DFT results

Compound & Space group & Case & Functional & Remark & Result \\
\hline
Cd$_2$Hg$_4$STe$_5$ & No. 156 & uniaxially strained by +1.5% along [1-100] & SOGGA & - & lowest optical phonon at the zone centre (negative if imaginary) 15.14 cm⁻¹ \\
Cu2HfP2 & P-3m1 & at 8 GPa & GGA-PBEsol & - & volume 14.1 Å³/atom \\
MgPd$_5$Al$_4$ & No. 123 & - & PET-OMat-S (machine-learned potential) & - & elastic constant C44 71.42 GPa; Poisson's ratio (Hill average) 0.344; longitudinal speed of sound in a polycrystal 5.034 km/s; transverse speed of sound in a polycrystal 2.453 km/s; elastic Debye temperature 333.3 K \\
NbCuNi$_6$ & No. 65 & pressurized to 8 GPa & r2SCAN meta-GGA & without LO-TO splitting & top optical phonon 299 cm-1 \\
MoPt$_2$Ni & No. 123 & - & DFT-LDA & - & energy of formation -0.25 eV/atom \\
In$_7$NP$_6$ & No. 119 & - & GGA-PBEsol & - & shear modulus (Hill average) 33.05 GPa; Young's modulus (Hill average) 86.10 GPa; elastic constant C11 126.3 GPa; elastic constant C12 36.48 GPa; elastic constant C13 58.21 GPa \\
LiPbNO & No. 160 & lattice parameters set to LiGeNO values & r2SCAN meta-GGA & - & mean distance to the nearest neighbour 1.855 Å; mean distance from the Pb site to its 4 nearest neighbours 2.035 Å \\
TiCuGaAl & Pmmm & - & r2SCAN meta-GGA & - & energy of formation -0.42 eV/atom \\
TaTi3CN3 & P-6m2 & - & r2SCAN meta-GGA & doubtful: it includes the strain energy of another functional's geometry & energy of formation -1.39 eV/atom \\
YHf2NbO8 & I-4 & - & HSE06 hybrid DFT & - & energy of formation -3.41 eV/atom \\
LaCoNiAs$_2$ & No. 119 & uniaxially strained by -3% along [001] & optB86b-vdW & - & volume 17.0 Å³/atom \\
Cu$_2$Bi$_2$O$_2$SSe & No. 99 & uniaxially strained by +1.2% along [001] & r2SCAN+D3(BJ) & - & volume 16.5 Å³/atom \\
AgAlCOCl4 & P-1 & - & rVV10 & - & energy of formation -1.20 eV/atom \\
SiSn & No. 8 & - & HSEsol & - & volume 26.2 Å³/atom \\
LaPtAs & No. 109 & +1.5% equibiaxial strain in (110) & OFR2 & - & volume 22.6 Å³/atom \\
InAgZn & P-6m2 & - & r2SCAN meta-GGA & - & lowest optical phonon at the zone centre (negative if imaginary) 25.16 cm⁻¹ \\
InSiO$_3$ & No. 162 & - & GGA-PBEsol & - & elastic Debye temperature 477.4 K \\
Sc$_2$SeS & No. 166 & - & HSE06 hybrid DFT & - & density of states within about 0.2 eV of the Fermi level 0.368 states/eV per atom; mean Fermi velocity 4.816 10⁵ m/s; shear modulus (Hill average) 46.56 GPa; Young's modulus (Hill average) 120.5 GPa; elastic constant C11 155.2 GPa; elastic constant C12 71.62 GPa \\
ScSbSe$_3$ & No. 11 & uniaxially strained by +1% along [100] & r2SCAN+D3(BJ) & - & lowest optical phonon at the zone centre (negative if imaginary) 52.06 cm⁻¹ \\
GeSiC$_2$ & No. 187 & pressurized to 4.5 GPa & r2SCAN+D3(BJ) & - & change in volume -10.66 % \\
Au$_2$NaAg$_5$ & No. 65 & - & GGA-PBEsol & - & density of states within about 0.4 eV of the Fermi level 0.265 states/eV per atom; shear modulus (Hill average) 32.34 GPa; Young's modulus (Hill average) 87.95 GPa; highest zone-centre vibration of the computed cell 238.9 cm⁻¹; Poisson's ratio (Hill average) 0.360; longitudinal speed of sound in a polycrystal 3.565 km/s \\
MgTi$_2$Sn & No. 123 & - & r2SCAN meta-GGA & - & volume 18.6 Å³/atom \\
Pt3Mg & Pm-3m & - & rSCAN & doubtful & density of states within about 0.2 eV of the Fermi level 0.952 states/eV per atom; mean Fermi velocity 4.110 10⁵ m/s \\
SnGeSi$_4$ & No. 156 & - & GGA-PBEsol & - & energy of formation 0.10 eV/atom \\